- monoclinic HfO2 [P21/c], Si on Hf's site next to W on Hf's site, net spin 1 μB at charge -1 and 2 μB at charge -2, in a metastable form at charge -2: DD-r²SCAN (remark: may be a broken-symmetry spin state; the host also self-traps holes; such values missed their lab check) vertical emission energy if radiative (hole capture at charge -2) 4.44 eV
- 3C-SiC [F-43m], interstitial C, spin-polarized, total moment 1 μB at charge state +1 and 2 μB at charge state 0: HISS (remark: a lower electronic state was found; the spin is unsure; such values missed their lab check) vertical emission energy if radiative (electron capture at charge +1) 0.23 eV, vertical photoionization energy (electron release from charge 0) 1.44 eV, vertical emission energy if radiative (hole capture at charge 0) 1.31 eV, vertical photoionization energy (hole release from charge +1) 2.53 eV
- alpha-quartz SiO2 [P3221], Mg on Si's site next to a vacancy of O, net spin 1 μB at charge -1 and 0 μB at charge -2, in a metastable form at charge -2: HSE06 (remark: such energies were too low in their lab check) vertical emission energy if radiative (electron capture at charge -1) 0.63 eV, vertical photoionization energy (electron release from charge -2) 4.19 eV, vertical emission energy if radiative (hole capture at charge -2) 3.63 eV, vertical photoionization energy (hole release from charge -1) 7.19 eV
- InGaZnO4 [P2/m], Li on Zn's site next to interstitial F, with its cations ordered, net spin 4 μB at charge +2 and 3 μB at charge +1: HSE06 (remark: the same atoms are lower as another defect; such energies were too low in their lab check) vertical emission energy if radiative (electron capture at charge +2) 1.65 eV, vertical photoionization energy (hole release from charge +2) 1.37 eV
- Si, complex formed by a substitutional As atom and a substitutional As atom, spin-polarized, total moment 0 μB at charge state +2 and 1 μB at charge state +1: r2SCAN (remark: the pair isn't bound at some charges; such energies were too low in their lab check) vertical emission energy if radiative (electron capture at charge +2) 0.38 eV, vertical photoionization energy (electron release from charge +1) 0.71 eV, vertical emission energy if radiative (hole capture at charge +1) 0.07 eV, vertical photoionization energy (hole release from charge +2) 0.39 eV
- tetragonal TiSrO3 [I4/mcm], Rh incorporated on the Ti sublattice, spin-polarized, total moment 2 μB at charge state +1 and 1 μB at charge state 0: HSE06 (remark: depends on the cell's size; may include a distortion of the host itself; such energies were too low in their lab check) vertical emission energy if radiative (electron capture at charge +1) 1.51 eV, vertical photoionization energy (electron release from charge 0) 3.24 eV, vertical emission energy if radiative (hole capture at charge 0) 0.11 eV, vertical photoionization energy (hole release from charge +1) 1.84 eV
- ZrHfO4 [Pc], complex formed by an O-site vacancy and Mg incorporated on the Hf sublattice, on the O sublattice with 2 Hf and 1 Zr neighbours, average bond length 2.11 Å, total magnetization 0 μB for q = 0 and 1 μB for q = -1: DD-r²SCAN (remark: such values missed their lab check) vertical emission energy if radiative (electron capture at charge 0) 0.44 eV, vertical photoionization energy (electron release from charge -1) 2.74 eV
- cubic Y2O3 [Ia-3], Sn on Y's site, on the Y site with 6 O neighbours at a mean 2.28 Å, net spin 1 μB at charge -2 and 0 μB at charge -3: HSE06 (remark: one charge is never the lowest (negative U); the host also self-traps holes; such energies were too low in their lab check) vertical emission energy if radiative (hole capture at charge -3) 4.41 eV
- GaN, Fe interstitial, spin-polarized, total moment 5 μB at charge state +3 and 4 μB at charge state +2: HSE06 (remark: such energies were too low in their lab check) vertical emission energy if radiative (electron capture at charge +3) 2.54 eV, vertical photoionization energy (hole release from charge +3) 0.68 eV
- hexagonal La2O3 [P-3m1], C incorporated on the O sublattice, spin-polarized, total moment 1 μB at charge state -1 and 0 μB at charge state -2: HISS (remark: the host also self-traps holes; such values missed their lab check) vertical emission energy if radiative (hole capture at charge -2) 3.60 eV, vertical photoionization energy (hole release from charge -1) 5.13 eV
- hafnon (HfSiO4), Zn incorporated on the Hf sublattice, spin-polarized, total moment 2 μB at charge state +2 and 1 μB at charge state +1: HSE06 (remark: the same atoms are lower as another defect; such energies were too low in their lab check) vertical emission energy if radiative (electron capture at charge +2) 5.84 eV, vertical photoionization energy (hole release from charge +2) 1.40 eV
- 2H-MoS2 [P63/mmc], C incorporated on the S sublattice, spin-polarized, total moment 0 μB at charge state 0 and 1 μB at charge state -1: DD-r²SCAN (remark: such values missed their lab check) vertical emission energy if radiative (electron capture at charge 0) 0.70 eV, vertical photoionization energy (electron release from charge -1) 0.94 eV, vertical emission energy if radiative (hole capture at charge -1) 0.43 eV, vertical photoionization energy (hole release from charge 0) 0.67 eV
- cubic BAs [F-43m], Ti incorporated on the B sublattice, spin state with total moment 0 μB for defect charge +1 and 1 μB for defect charge 0, metastable form of the defect at charge +1: HISS (remark: such values missed their lab check) vertical emission energy if radiative (electron capture at charge +1) 1.85 eV, vertical photoionization energy (electron release from charge 0) 1.94 eV, vertical emission energy if radiative (hole capture at charge 0) 0.21 eV, vertical photoionization energy (hole release from charge +1) 0.30 eV
- AlN, As incorporated on the Al sublattice, spin-polarized, total moment 1 μB at charge state -1 and 0 μB at charge state -2: HISS (remark: one charge is never the lowest (negative U); such values missed their lab check) vertical emission energy if radiative (electron capture at charge -1) 0.58 eV, vertical photoionization energy (electron release from charge -2) 2.65 eV, vertical emission energy if radiative (hole capture at charge -2) 3.97 eV, vertical photoionization energy (hole release from charge -1) 6.04 eV
- anatase (TiO2), N incorporated on the O sublattice, spin state with total moment 2 μB for defect charge +3 and 1 μB for defect charge +2, metastable form of the defect at charge +2: HSE06 (remark: one charge is never the lowest (negative U); the host also self-traps holes; such energies were too low in their lab check) vertical emission energy if radiative (hole capture at charge +2) 0.72 eV, vertical photoionization energy (hole release from charge +3) 3.49 eV
- zinc-blende AlAs [F-43m], interstitial H, net spin 1 μB at charge 0 and 0 μB at charge -1: HSE06 (remark: one charge is never the lowest (negative U); such energies were too low in their lab check) vertical emission energy if radiative (electron capture at charge 0) 0.70 eV, vertical photoionization energy (hole release from charge 0) 1.38 eV
- cubic C [Fd-3m], substitutional Se atom, spin-polarized, total moment 1 μB at charge state +1 and 0 μB at charge state 0: HISS (remark: such values missed their lab check) vertical emission energy if radiative (electron capture at charge +1) 1.09 eV, vertical photoionization energy (electron release from charge 0) 2.00 eV, vertical emission energy if radiative (hole capture at charge 0) 4.02 eV, vertical photoionization energy (hole release from charge +1) 4.93 eV
- rutile SnO2, Sn-site vacancy, spin state with total moment 1 μB for defect charge -1 and 2 μB for defect charge -2, metastable form of the defect at charge -1: HISS (remark: may be a broken-symmetry spin state; one charge is never the lowest (negative U); such values missed their lab check) vertical emission energy if radiative (electron capture at charge -1) 0.28 eV, vertical photoionization energy (electron release from charge -2) 3.05 eV, vertical emission energy if radiative (hole capture at charge -2) 1.00 eV, vertical photoionization energy (hole release from charge -1) 3.77 eV
- β-Ga2O3 [C2/m], P on O's site, on the O site with 4 Ga neighbours at a mean 2.01 Å, net spin 1 μB at charge +4 and 0 μB at charge +3: DD-r²SCAN (remark: it has rearranged away from the named sites; one charge is never the lowest (negative U); the same atoms are lower as another defect; an unsure charge correction; the host also self-traps holes; such values missed their lab check) vertical emission energy if radiative (hole capture at charge +3) 0.91 eV, vertical photoionization energy (hole release from charge +4) 4.28 eV
- β-Si3N4 [P63/m], P on Si's site next to P on Si's site, net spin 1 μB at charge +1 and 0 μB at charge 0, in a metastable form at charge +1: DD-r²SCAN (remark: it has rearranged away from the named sites; one charge is never the lowest (negative U); such values missed their lab check) vertical emission energy if radiative (electron capture at charge +1) 2.98 eV, vertical photoionization energy (electron release from charge 0) 5.92 eV, vertical emission energy if radiative (hole capture at charge 0) 1.03 eV, vertical photoionization energy (hole release from charge +1) 3.97 eV
- cubic CaF2 [Fm-3m], interstitial F, spin-polarized, total moment 1 μB at charge state 0 and 0 μB at charge state -1: r2SCAN (remark: such energies were too low in their lab check) vertical emission energy if radiative (electron capture at charge 0) 4.71 eV, vertical photoionization energy (hole release from charge 0) 3.32 eV
- corundum (Al2O3), complex formed by an O-site vacancy and C incorporated on the Al sublattice, spin-polarized, total moment 1 μB at charge state 0 and 2 μB at charge state -1: DD-r²SCAN (remark: it has rearranged away from the named sites; one charge is never the lowest (negative U); the same atoms are lower as another defect; such values missed their lab check) vertical emission energy if radiative (electron capture at charge 0) 0.71 eV, vertical photoionization energy (electron release from charge -1) 6.97 eV, vertical emission energy if radiative (hole capture at charge -1) 3.18 eV, vertical photoionization energy (hole release from charge 0) 9.44 eV
- MgO, Au incorporated on the Mg sublattice, spin-polarized, total moment 1 μB at charge state 0 and 0 μB at charge state -1: DD-r²SCAN (remark: such values missed their lab check) vertical emission energy if radiative (electron capture at charge 0) 2.57 eV, vertical photoionization energy (electron release from charge -1) 5.53 eV, vertical emission energy if radiative (hole capture at charge -1) 3.09 eV, vertical photoionization energy (hole release from charge 0) 6.05 eV
- bixbyite In2O3 [Ia-3], As on O's site, net spin 1 μB at charge +4 and 0 μB at charge +3: HISS (remark: it has rearranged away from the named sites; one charge is never the lowest (negative U); the host also self-traps holes; such values missed their lab check) vertical emission energy if radiative (hole capture at charge +3) 0.86 eV, vertical photoionization energy (hole release from charge +4) 3.03 eV